Simulation summary

Al2AsN [Cm] was studied in SG4, where its average volume per atom equals 15 Å^3/atom. Within PET-OMAD-S (machine-learned potential), PdCu3Ga3 [P63/m] (remark: without LO-TO splitting) is found to have a highest Γ-point phonon frequency of 235 cm^-1. Within DFT-PBEsol, Tl2HgGeTe4(100) [I-42m] (film 8.3 angstroms in thickness) is found to have a VBM depth below vacuum of 5.1 eV. When H4MnO2Cl2 (C2/m) is measured, the formation enthalpy is -1092 kJ/mol (monoclinic). Within SCAN, H4MnO2Cl2 [C2/m] (remark: not the ground state; doubtful: it includes the strain energy of another functional's geometry) is found to have a ΔH_f of -1.3 eV/atom. Ti4GaC2As(11-20) [P-6m2] (film 7.7 angstroms in thickness) was studied in DFT-PBEsol, where its workfunction equals 3.7 eV. Within DFT-HSE06, a neutral Al-site vacancy (site 3 of 8) in TiMo2Al8 [Cm] (33-site supercell) is found to have an electronic density of states near the Fermi level (within about 0.4 eV) of 0.288 states/eV per atom. Within DFT-HSE06, the (100) surface of Y2CuSe [Cmcm] (15.4 Å film) is found to have a computed E_gap of 0.0 eV. Within DFT-r2SCAN, P substituting for S in Cu2ZnSnS4 [I-4] (1 in 16) is found to have a substitutional energy of 1.3 eV. Within DFT-r2SCAN, Lu substituting for Y in Mg3La4Y [P4/mmm] (1 in 4) is found to have a cell length a of 3.960 Å, a lattice parameter c of 16.57 Å, an average bond length at the dopant site (14 nearest neighbors) of 3.815 Å and a per-atom volume change ΔV/V_0 of -0.452 %. Within r2SCAN+SOC, Ag substituting for Al in Nb2AlC MAX phase [P63/mmc] (25% Ag) is found to have an electronic density of states near the Fermi level (within about 0.4 eV) of 0.396 states/eV per atom. Within HSE12s, TaNbAu4 [Cmmm] is found to have an average volume per atom of 17 Å^3/atom. Ta2Pd18In3Ga [I4/mmm] was studied in MACE-MPA-0 (machine-learned potential), where its Debye characteristic temperature from elastic data equals 317.0 K. Nb6WCN6 [P3m1] was studied in PET-OMat-S (machine-learned potential), where its G_Hill equals 213.8 GPa, its aggregate Young's modulus Y (VRH) equals 525.0 GPa, its single-crystal elastic constant C11 equals 588.0 GPa, its single-crystal elastic constant C12 equals 185.0 GPa, its single-crystal elastic constant C13 equals 151.1 GPa and its single-crystal elastic constant C33 equals 752.6 GPa. Within DFT-r2SCAN, a (100) film of Ba2As (about 10 Å thick) is found to have an electronic density of states near the Fermi level (within about 0.2 eV) of 0.627 states/eV per atom. Tl substituting for Al in V3W2Al [P4/mmm] (1 in 4) was studied in DFT-PBEsol (remark: doubtful: the average over energy may be far from the value at the Fermi level itself, and can even change the other way), where its electronic density of states near the Fermi level (within about 0.4 eV) equals 0.855 states/eV per atom. HfSeTe [Cm] was studied in r2SCAN+D3(BJ) (remark: doubtful: the average over energy may be far from the value at the Fermi level itself, and can even change the other way), where its electronic density of states near the Fermi level (within about 0.4 eV) equals 0.139 states/eV per atom.